We ran HSE12 on the WTi₆O₁₂(10-11) surface (R-3) (film thickness 11.3 Å) and found that its E_vac − E_VBM is 4.38 eV.
When the (11-20) surface of RbPtO6I (P312) (10.4 Å film) is calculated with r²SCAN+D3(BJ), the EA is 5.22 eV.
We ran HSE06 on the cobalt arsenic sulfide(010) surface (Pca2₁) (film thickness 11.0 Å) and found that its specific surface energy is 1.45 J m⁻².
When the CuAg₄(110) surface (Pmmm) (film thickness 9.1 Å) is calculated with r²SCAN+SOC (remark: doubtful: it includes the strain energy of another functional's geometry), the specific surface energy is 0.99 J m⁻².
When a neutral palladium vacancy (13-fold site) in Pd₃CrTi₄ (P4/mmm) (calculated in a cell of 32 atoms) is calculated with MS0, the N(E) within ~0.4 eV of EF is 1.066 states/eV per atom.
We ran SevenNet-l3i5 (machine-learned potential) on Pb₇S₅Se₂ (P-1) and found that its enthalpy of formation is -0.55 eV per atom.
We ran LDA on Ti4VN4 (I4/m) (remark: doubtful: it includes the strain energy of another functional's geometry) and found that its enthalpy of formation is -1.94 eV per atom.
When Zr2TiVS8 (P-3m1) is calculated with LDA, the largest local magnetic moment (spin contribution) is 1.019 Bohr magnetons.
When a neutral silver vacancy in AgPt₇ (Fm-3m) (calculated in a cell of 32 atoms) is calculated with TASK, the N(E) within ~0.4 eV of EF is 1.099 states/eV per atom.
When Mn2Fe2Pt4Ni5 (Cm) is calculated with SOGGA, the N(E) within ~0.4 eV of EF is 0.941 states/eV per atom, the spin polarization ratio near the Fermi energy is -18.13 % and the largest local magnetic moment (spin contribution) is 3.416 Bohr magnetons.
We ran BEEF-vdW on a substitutional tin impurity at the vanadium site in 1T-vanadium diselenide (P-3m1) (1-in-9 replacement) (remark: not the ground state; doubtful) and found that its N(E) within ~0.4 eV of EF is 0.695 states/eV per atom.
When the Ni₂Co(010) surface (C2/c) (film thickness 11.0 Å) is calculated with HSE06, the N(E) within ~0.2 eV of EF is 0.250 states/eV per atom, the spin polarization ratio near the Fermi energy is -17.38 % and the largest local magnetic moment (spin contribution) is 2.309 Bohr magnetons.